{"formula": "Ba2HfO4", "sg": "I4/mmm", "xc": "r²SCAN", "electric field gradient Vzz at Ba [×10²¹ V/m²]": -6.61, "Ba quadrupolar asymmetry parameter ηQ": 0.00, "size of the Ba NMR quadrupolar coupling CQ [MHz]": 37.7, "maximum barium nuclear quadrupole resonance (NQR) frequency [MHz]": 18.9, "electric field gradient Vzz at Hf [×10²¹ V/m²]": -3.72, "Hf quadrupolar asymmetry parameter ηQ": 0.00}
{"formula": "monoclinic Pd2Au3In2", "sg": "C2/m", "xc": "r²SCAN", "electric field gradient Vzz at Pd [×10²¹ V/m²]": 3.41, "Pd quadrupolar asymmetry parameter ηQ": 0.14, "size of the Pd NMR quadrupolar coupling CQ [MHz]": 54.4, "maximum palladium nuclear quadrupole resonance (NQR) frequency [MHz]": 16.3, "electric field gradient Vzz at In [×10²¹ V/m²]": -4.06, "In quadrupolar asymmetry parameter ηQ": 0.84}